DFT results

Within PBE0, downeyite (SeO$_{2}$) is found to have a calculated band-gap energy of 5.8 eV.
Li$_{3}$Sn in Fm$\bar{3}$m, cubic was studied in PET-OMat-S (machine-learned potential), where its polycrystalline longitudinal sound velocity equals 4.105 km s⁻¹, its polycrystalline transverse sound velocity equals 2.459 km s⁻¹ and its Θ$_{D}$ (elastic) equals 310.5 K.
Within DFT-PBEsol, Mg4ZnS4Se in P1 is found to have a hole effective mass (harmonic mean over directions) of 0.591 m0.
Tl$_{4}$MoS$_{4}$ in P$\bar{4}$3m, cubic was studied in DFT-PBEsol (remark: without LO-TO splitting), where its ω$_{max}$(Γ) equals 379 cm^-1.